Task: estimate the DFT-r2SCAN result for an In atom (bonded to 5 O and 1 H; to 6 O without the defect; 1.96 Å from the defect) at an O vacancy holding one H (charge +1; as H on metal; the missing O was bonded to 2 Ga and 1 Zn; nearest metals Ga at 1.8 Å, Ga at 2.0 Å, Zn at 2.7 Å, Zn at 2.9 Å and Zn at 3.2 Å) in a-InGaZnO4 (cooling rate 3 K/ps) (remark: not checked against measurements; a learned potential made the glass; without the cell's charged background, about 0.2 eV higher per unit of positive charge; with the core hole its sign may differ).
Answer: initial-state In 1s core-level shift (CLS) from the mean In binding energy in the defect-free film 0.44 eV and ΔEB(In 1s, initial state) with respect to the same site in the defect-free cell 0.20 eV